DFT results

gallium mononitride (space group P63mc), ordered alloy with Mg on 1 of 8 Ga sites, hexagonal wurtzite, P3m1-symmetric Ga7MgN8 cell with no net charge, stretched along [0001], free of lateral and shear stress by r2SCAN (remark: run without spin, though a magnetic state lies lower at the highest stress) -> bond distance r_Ga–N (bond with the largest elongation, ε_tensile = 12.5%) 2.231 angstrom, bond distance r_Ga–N (bond with the largest elongation, ε_tensile = 13.6%) 2.323 angstrom, bond distance r_Ga–N (bond with the largest elongation, ε_tensile = 15%) 2.420 angstrom